Task: estimate the r²SCAN+rVV10 result for rutile-structured TiO₂ with Ti-site Hf substitution (1 in 8 f.u.) (C2 phase, (001) thin film with +2% in-plane biaxial strain, axes as in undistorted rutile, a ≤ b) (remark: not checked against measurements).
Answer: cell parameter a 4.713 angstrom, unit-cell dimension b 4.713 angstrom, lattice constant c 2.956 angstrom, cell volume divided by the number of formula units 32.83 Å^3 and largest absolute difference between a cell angle and 90° 0.5 °